L10 manganese aluminum by r2SCAN meta-GGA → absorption of a small sphere in water (400 to 700 nm) 16 μm²/μm³, absorption of a small sphere in water (700 to 1350 nm) 5.0 μm²/μm³
ScAu (Pm-3m) by r2SCAN meta-GGA → unscreened plasma energy of free electrons 5.91 eV, lowest plasmon 11.99 eV, plasmonic quality −ε1/ε2 at 633 nm 0.53, sunlight absorbed by an opaque piece 41 %, daylight through a 10 nm film 61 %, mean interband ε2 from 800 to 2500 nm 17
ZrTa$_2$Sn (Cmcm) by r2SCAN meta-GGA → energy of formation -0.27 eV per atom
ordered Rb₀.₂₅K₀.₇₅Cl (Pm3̄m) by r2SCAN+rVV10 → energy of formation -2.28 eV per atom
GaVO$_2$ (C2/m) by r2SCAN+U → elastic constant (C11) 182 GPa, elastic constant (C12) 56.5 GPa, elastic constant (C13) 93.1 GPa, elastic constant (C22) 255 GPa, elastic constant (C23) 80.3 GPa, elastic constant (C33) 406 GPa
K$_3$Cu$_2$CrCl$_9$ (P$\bar{3}$m1) by r2SCAN+U → net moment 0.27 μB per atom
Cu4Zn3Ga (P4/mmm) by r2SCAN meta-GGA → colour CIELAB (L*) 77, colour CIELAB (a*) -2, colour CIELAB (b*) -6, colour CIELAB (C*) 6
Si2BP (I-42d) by r2SCAN meta-GGA → shear modulus 106 GPa, Young's modulus 247 GPa, Poisson ratio 0.17, density 2.67 g/cm³, hydrostatic bulk modulus 126 GPa, universal anisotropy index 0.23